First-principles data

1. Hg₃As₂BrCl (P1, No. 1): rVV10 hole mass (harmonic mean over directions) 0.202 m_e, shear modulus (Hill average) 7.22 GPa, Young's modulus (Hill average) 19.57 GPa, highest zone-centre vibration of the computed cell 237.0 cm⁻¹, energy of mixing from Hg3As2Cl2 and Hg3As2Br2 in the P-1 structure 1.807 meV/atom, Poisson's ratio (Hill average) 0.356
2. Bi₂Ca₂Sr₂S (I4/mmm, No. 139): r2SCAN meta-GGA hole mass (harmonic mean over directions) 0.281 m_e
3. HfZnN₂ (I4₁/amd, No. 141): DFT-LDA hole mass (harmonic mean over directions) 0.543 m_e, shear modulus (Hill average) 115.3 GPa, Young's modulus (Hill average) 296.3 GPa, energy relative to the P3m1 structure 37.87 meV/atom, Poisson's ratio (Hill average) 0.285
4. InAsO₄ (I4₁/amd, No. 141): DFT (PBEsol) hole mass (harmonic mean over directions) 2.640 m_e, shear modulus (Hill average) 55.37 GPa, Young's modulus (Hill average) 146.8 GPa, elastic constant C11 211.7 GPa, elastic constant C12 53.47 GPa
5. V₂TiO₄ (Imma, No. 74): r2SCAN meta-GGA (remark: doubtful) hole mass (harmonic mean over directions) 2.242 m_e
6. ThZnN₂ (Pmmn, No. 59): revTPSS hole mass (harmonic mean over directions) 1.210 m_e
7. PbZr₃Sr₄O₁₂ (P1̄, No. 2): mBEEF (remark: doubtful) hole mass (harmonic mean over directions) 1.197 m_e
8. Al₄InNAs₄ (Imm2, No. 44): DFT (PBEsol) hole mass (harmonic mean over directions) 0.196 m_e, shear modulus (Hill average) 39.15 GPa, Young's modulus (Hill average) 101.0 GPa, Poisson's ratio (Hill average) 0.290, Vickers hardness (empirical estimate) 5.912 GPa
9. Cd₆S₅Te (Cm, No. 8): vdW-DF hole mass (harmonic mean over directions) 0.298 m_e
10. Cs2TlCl3 (Immm): DFT-LDA hole mass (harmonic mean over directions) 1.094 m_e, shear modulus (Hill average) 8.60 GPa, Young's modulus (Hill average) 22.89 GPa, Poisson's ratio (Hill average) 0.330, longitudinal speed of sound in a polycrystal 2.751 km/s
11. Ga₂Al₂LuN₅ (R3m, No. 160): DFT (PBEsol) hole mass (harmonic mean over directions) 0.693 m_e
12. NaK₃Cs₂H₄Cl₂ (C2, No. 5): r2SCAN+D4 (remark: doubtful) hole mass (harmonic mean over directions) 2.311 m_e
13. Sn3N4 (Pnma): DFT-LDA (remark: doubtful) hole mass (harmonic mean over directions) 1.663 m_e
14. SnIn₂ZnO₆ (R3, No. 146): v2-sregTM hole mass (harmonic mean over directions) 1.971 m_e
15. LiTaO2 (P63/mmc): LDA (VWN) hole mass (harmonic mean over directions) 0.661 m_e
16. LiNa₂AsSe₄ (I4̄, No. 82): r2SCAN meta-GGA hole mass (harmonic mean over directions) 1.005 m_e
17. WNa₂O₂F₄ (C2/m, No. 12): r2SCAN+D3(BJ) (remark: doubtful) hole mass (harmonic mean over directions) 2.975 m_e
18. Sn₂BaS₃ (I4/mmm, No. 139): DFT-LDA (remark: doubtful: the gap is so narrow that the bands may be inverted) hole mass (harmonic mean over directions) 0.086 m_e
19. Nb₅TaAg₂O₁₆ (P1, No. 1): r2SCAN meta-GGA hole mass (harmonic mean over directions) 2.168 m_e
20. HfBi₂PbO₆ (R3, No. 146): HLE17 hole mass (harmonic mean over directions) 1.128 m_e
21. Al2BN2P (Imm2): DFT (PBEsol) hole mass (harmonic mean over directions) 0.445 m_e, shear modulus (Hill average) 104.8 GPa, Young's modulus (Hill average) 263.7 GPa, Poisson's ratio (Hill average) 0.258, Vickers hardness (empirical estimate) 15.82 GPa
22. HgSiSbH (P3m1, No. 156): r2SCAN+rVV10 (remark: doubtful) hole mass (harmonic mean over directions) 0.265 m_e
23. Zn3PI3 (Pm): DFT (PBEsol) (remark: doubtful: two programs disagree under PBEsol) hole mass (harmonic mean over directions) 0.701 m_e
24. AlInLi₂Se₂S₂ (C2, No. 5): r2SCAN meta-GGA hole mass (harmonic mean over directions) 1.298 m_e, highest zone-centre vibration of the computed cell 443.3 cm⁻¹, energy of mixing from Li2InAlSe4 and Li2InAlS4 in the I-42m structure 2.445 meV/atom